Calculated properties

According to r2SCAN, an O atom (bonded to 1 In, 2 Ga and 1 Zn; to 1 In and 2 Ga without the defect; 2.80 Å from the defect) at an O vacancy holding one H (charge +1; as H on metal; the missing O was bonded to 2 Ga and 2 Zn; nearest metals Zn at 1.6 Å, Zn at 2.2 Å, Ga at 2.3 Å, Ga at 2.6 Å and Ga at 3.5 Å) in amorphous InGaZnO4 cooled from the melt at 3 K/ps (remark: such values missed their lab check; a learned potential made the glass) has a quadrupole coupling C_Q of ¹⁷O of 5.28 MHz and a field-gradient asymmetry η of 0.41.

According to LAK on r2SCAN geometries, an O atom (bonded to 1 In and 3 Zn; 2.93 Å from the defect) at an O vacancy (charge 0; the missing O was bonded to 1 In, 1 Ga and 1 Zn; nearest metals Zn at 1.5 Å, Ga at 1.7 Å, In at 2.1 Å, Ga at 2.9 Å and Zn at 3.5 Å) in In-Ga-Zn oxide (amorphous, 2:1:1 metal atomic ratio) (remark: such values missed their lab check; a learned potential made the glass) has a quadrupole coupling C_Q of ¹⁷O of -2.01 MHz.

According to r2SCAN, an O atom (bonded to 2 Ga and 1 Zn at 1.88 to 2.07 Å) in In-Ga-Zn oxide (amorphous, 3:1:2 metal atomic ratio) (melt-quench model no. 4, without defects) (remark: such values missed their lab check; a learned potential made the glass) has a quadrupole coupling C_Q of ¹⁷O of 4.10 MHz and a field-gradient asymmetry η of 0.63.

At the r2SCAN level, an O atom (neighbours Zn at 1.94 Å (which has 4 O), Zn at 1.95 Å (4 O), Zn at 2.01 Å (4 O), Zn at 2.02 Å (3 O); 2.6 Å from the defect) at an O vacancy (charge 0; the missing O was bonded to 1 In and 3 Zn; nearest metals Zn at 1.5 Å, Zn at 1.7 Å, In at 1.9 Å, Zn at 2.5 Å and Zn at 3.6 Å) in In-Ga-Zn oxide (amorphous, 1:1:4 metal atomic ratio) (remark: such values missed their lab check; a learned potential made the glass) shows a quadrupole coupling C_Q of ¹⁷O of 1.61 MHz and a field-gradient asymmetry η of 0.35.

According to HSE06 on r2SCAN geometries, an O atom (bonded to 1 In, 1 Ga and 2 Zn; 2.99 Å from the defect) at interstitial H (charge +1; as a hydroxyl; nearest metals Zn at 2.5 Å, Zn at 2.5 Å, In at 2.5 Å, Ga at 2.8 Å and Ga at 2.8 Å) in amorphous In-Ga-Zn oxide (In:Ga:Zn = 4:2:3) (remark: such values missed their lab check; a learned potential made the glass) has a quadrupole coupling C_Q of ¹⁷O of 0.20 MHz.

At the r2SCAN with semicore states level, an O atom (bonded to 2 Ga and 1 Zn at 1.82 to 2.01 Å) in In-Ga-Zn oxide (amorphous, 5:1:3 metal atomic ratio) (melt-quench model no. 3, without defects) (remark: such values missed their lab check; a learned potential made the glass) shows a quadrupole coupling C_Q of ¹⁷O of 4.43 MHz.